α-cristobalite SiO2(101) with 4.9 single silanols per nm², reaction O-SiH2(NHtBu)* + N2O → O-SiH(NHtBu)(OH)* + N2 (oxidant's insertion; following O-H* + SiH2(NHtBu)2 → O-SiH2(NHtBu)* + tBuNH2; the grafted Si is bonded to one O of the surface), 1.63 nm² cell / transition-state theory on HSE06-D3(BJ)//r2SCAN+rVV10 with a ωB97M-V cluster correction (remark: not checked against measurements; a lower path may exist) / log10 of the reaction rate per free site (s⁻¹) from the gas phase at 1 Torr and 100 °C -21.0 / log10 of the reaction rate per free site (s⁻¹) from the gas phase at 1 Torr and 200 °C -15.9 / log10 of the reaction rate per free site (s⁻¹) from the gas phase at 1 Torr and 300 °C -12.5 / log10 of the reaction rate per free site (s⁻¹) from the gas phase at 1 Torr and 400 °C -10.1 / lg(k/s⁻¹) for passage over the barrier from the adsorbed state at 100 °C -14.3 / lg(k/s⁻¹) for passage over the barrier from the adsorbed state at 200 °C -8.5
mono-F-terminated Ge(111), one F per top-layer Ge, etch step (*Ge)3GeF + NH3(g) → (*Ge)3Ge(NH2) + HF(g) (NH3 replacing F), 1.25 nm² cell / transition-state theory on r2SCAN+rVV10 (remark: this method missed its lab check on barriers; the products lie above the transition state; the saddle may be that of another motion) / log10 of the reaction rate per free site (s⁻¹) from the gas at 1 Torr and 250 °C 3.8 / log10 of the reaction rate per free site (s⁻¹) from the gas at 1 Torr and 600 °C 3.0 / log10 k (k in s⁻¹) at 25 °C, starting from an intermediate 4.0 / log10 k (k in s⁻¹) at 250 °C, starting from an intermediate 7.8 / log10 k (k in s⁻¹) at 600 °C, starting from an intermediate 9.8